Computed values

* GeSi2O6 (space group C2), neutral Li interstitial, 36-atom cell: DFT-PBEsol largest shift of a host atom 0.271 Å
* rock-salt lutetium monosulfide, neutral B at an interstitial site (B_{i}), 32-atom cell: DFT-PBE largest shift of a host atom 1.175 Å
* ordered Hf0.25Zr0.75O2 (space group I-42m, No. 121), neutral native O interstitial (O_{i}), 24-atom cell: DFT-PBEsol largest shift of a host atom 0.895 Å
* As2 Co1 Mn1 Na2 (space group P-4m2, No. 115), neutral native Na interstitial (Na_{i}), 24-atom cell: DFT-PBE (remark: doubtful) largest shift of a host atom 0.363 Å
* marcasite-type RuAs2 (space group Pnnm), neutral As interstitial, 24-atom cell: DFT-PBEsol largest shift of a host atom 1.367 Å
* gray arsenic, neutral H at an interstitial site (H_{i}), 32-atom cell: DFT-PBE largest shift of a host atom 0.249 Å
* rucklidgeite (PbBi2Te4), neutral H at an interstitial site (H_{i}), 28-atom cell: rVV10 largest shift of a host atom 0.184 Å
* Si2CGe (space group P3m1), neutral C interstitial, 32-atom cell: DFT-PBEsol largest shift of a host atom 1.768 Å
* Ba2 Bi1 Cl2 O4 Sb1 (space group Amm2, No. 38), neutral O vacancy (V_{O}), 30-atom cell: DFT-PBE largest shift of a host atom 0.196 Å
* ZrN (zirconium mononitride) (space group P6_3/mmc, No. 194), neutral C at an interstitial site (C_{i}), 36-atom cell: DFT (r2SCAN) largest shift of a host atom 0.750 Å
* Cd1 Mg1 O6 Sn2 (space group R3, No. 146), neutral Cu at an interstitial site (Cu_{i}), 40-atom cell: DFT (r2SCAN) largest shift of a host atom 0.315 Å
* Al2 N1 P1 (space group R3m, No. 160), neutral antisite P on the Al sublattice (P_{Al}) (4-fold site), 28-atom cell: DFT-PBEsol largest shift of a host atom 0.214 Å
* ordered Zr0.5Hf0.5O2 (space group P-4m2, No. 115), neutral native Hf interstitial (Hf_{i}), 24-atom cell: DFT-PBEsol largest shift of a host atom 0.216 Å
* Ge2 Si1 (space group P3m1, No. 156), neutral O at an interstitial site (O_{i}), 36-atom cell: DFT-PBE largest shift of a host atom 0.531 Å
* ordered Si0.5Ge0.5 (space group P3m1, No. 156), neutral Cu at an interstitial site (Cu_{i}), 32-atom cell: DFT-PBEsol largest shift of a host atom 0.152 Å
* Hf2S (dihafnium sulfide) (space group P6_3/mmc, No. 194), neutral N at an interstitial site (N_{i}), 24-atom cell: DFT-PBE largest shift of a host atom 0.101 Å
* Ga1 In2 N3 (space group P3m1, No. 156), neutral H at an interstitial site (H_{i}), 36-atom cell: DFT (LDA) largest shift of a host atom 0.521 Å
* I2 S1 Sb2 Se1 (space group Pmn2_1, No. 31), neutral Li at an interstitial site (Li_{i}), 24-atom cell: PBE+D3(BJ) largest shift of a host atom 0.240 Å
* Al4 Ga1 In1 N6 (space group Cm, No. 8), neutral H at an interstitial site (H_{i}), 36-atom cell: DFT-PBEsol largest shift of a host atom 0.396 Å
* Ca1 Ga2 Ge1 Te1 (space group P6_3mc, No. 186), neutral O at an interstitial site (O_{i}), 30-atom cell: DFT-PBE largest shift of a host atom 0.455 Å
* 1T-lithium titanium disulfide, neutral native Li interstitial (Li_{i}), 36-atom cell: DFT-PBEsol largest shift of a host atom 0.310 Å
* Bi1 Ca4 O1 P1 (space group I4mm, No. 107), neutral native P interstitial (P_{i}), 35-atom cell: DFT-PBE largest shift of a host atom 1.107 Å
* Au1 Cr1 S2 (space group R-3m, No. 166), neutral H at an interstitial site (H_{i}), 32-atom cell: DFT-PBEsol largest shift of a host atom 0.178 Å
* WTiMo2S8 (space group P-6m2), neutral H interstitial, 36-atom cell: r2SCAN+D3(BJ) largest shift of a host atom 0.080 Å